DFT results

Q: What does HSE06 ΔSCF on r²SCAN+rVV10 geometries give for a surface Zn atom (bonded to 3 O, and to O of the adsorbate; 1.3 Å below the adsorbate-free surface's top heavy atom) beside intact adsorbed CO on hydroxylated w-ZnO(0001) with a bridging OH coverage of 5.6 nm⁻² (coverage 0.92 per nm²) (remark: the slab has an unscreened polarization field; the slab's own field lowers the top's lines by roughly 0.2 eV against the substrate's; its calibration, in a metal, may not carry over; a bond of the surface opens)?
A: The E_B(Zn 2p3/2) (adsorbate-free surface E_vac = 0, calibrated to one experimental line) is 1024.45 eV.